Simulation summary

According to HSE06 hybrid DFT, krieselite (Al2GeO4F2) has an electronic dielectric constant of 2.70, an index of refraction of 1.64, a n_max − n_min of 0.001, a R (below Eg) of 0.059 and an electronic polarizability of 7.87 Å³ per formula unit.
At the r²SCAN + spin-orbit coupling level, CB electrons in AgRhF4 in P21/c (remark: The undoped crystal's own electrons and holes change the coefficient by 10 μV/K or more up to 10¹⁸ per cm³ at 600 K and up to 10¹⁹ at 900 K, and the second set's often at heavier doping and lower temperature too. Those values hang on the gap, and on giving electrons and holes the same relaxation time. r2SCAN usually makes a gap too narrow. HSE06 gives these bands a gap of 2.27 eV) shows a 300 K Seebeck coefficient when doped to 1e+18 carriers per cubic centimeter of -684 uV/K, a 300 K Seebeck coefficient when doped to 1e+19 carriers per cubic centimeter of -486 uV/K, a 300 K Seebeck coefficient when doped to 1e+20 carriers per cubic centimeter of -291 uV/K and a 300 K Seebeck coefficient when doped to 1e+21 carriers per cubic centimeter of -117 uV/K.